Calculated properties

crystal, symmetry, theory, density [g/cm³], energy above competing phases [meV/atom], cohesive energy [eV/atom], experimental value
Cu2O2Sr, I4_1/amd, r2SCAN, 5.61, 22, 4.58, "density = 5.54 g/cm³ (single crystal, X-ray density, X-ray diffraction)"